- SnSi2CGe2 (space group P3m1), (11-20)-oriented surface, 3.8 Å thin film: MACE-MPA-0 (machine-learned potential) surface energy σ 0.80 J/m2
- PtSn4 (space group Ccce), (110)-oriented surface, 8.4 Å thin film: DFT-r2SCAN surface energy σ 0.58 J/m2
- YSc2InN4 (space group I-4m2), (100)-oriented surface, 4.6 Å thin film: DFT-PBE (remark: doubtful: it includes the strain energy of another functional's geometry) surface energy σ 0.81 J/m2
- Ga4P2AsSb (space group R3m), (11-20)-oriented surface, 6.1 Å thin film: DFT-r2SCAN surface energy σ 0.71 J/m2
- NiCdSn2 (space group P-3m1), (10-10)-oriented surface, 14.6 Å thin film: vdW-DF2 surface energy σ 0.53 J/m2
- PbSi2Ge3 (space group P3m1), (11-20)-oriented surface, 4.1 Å thin film: DFT-PBE surface energy σ 0.66 J/m2
- HfZr2N3 (space group P-3m1), (10-10)-oriented surface, 8.3 Å thin film: r2SCAN+rVV10 (remark: doubtful: it includes the strain energy of another functional's geometry) surface energy σ 2.93 J/m2
- In2SeS (space group Pmn21), (100)-oriented surface, 8.1 Å thin film: MACE-MPA-0+D3(BJ) (machine-learned potential) surface energy σ 0.35 J/m2
- Mg3Zn2O5 (space group C2/m), (100)-oriented surface, 17.1 Å thin film: SevenNet-l3i5 (machine-learned potential) surface energy σ 2.13 J/m2
- YPtZn (space group I4mm), (110)-oriented surface, 5.0 Å thin film: revPBE (remark: doubtful: it includes the strain energy of another functional's geometry) surface energy σ 0.90 J/m2
- WGeSi (space group I4mm), (110)-oriented surface, 4.6 Å thin film: PET-OMat-S (machine-learned potential) surface energy σ 1.71 J/m2
- InTe (space group Fm-3m), (001)-oriented surface, 18.9 Å thin film: DFT-PBE surface energy σ 0.19 J/m2
- W2GeSi3 (space group Amm2), (010)-oriented surface, 6.9 Å thin film: rSCAN (remark: doubtful: it includes the strain energy of another functional's geometry) surface energy σ 2.19 J/m2
- AgCuIn4 (space group I422), (100)-oriented surface, 6.9 Å thin film: DFT-PBE surface energy σ 0.46 J/m2
- layered hexagonal AlN (space group P63/mmc), (11-20)-oriented surface, 6.6 Å thin film: RPBE (remark: doubtful: it includes the strain energy of another functional's geometry) surface energy σ 1.72 J/m2
- Fe2CoCu (space group Pmmm), (110)-oriented surface, 4.2 Å thin film: DFT-PBE surface energy σ 1.91 J/m2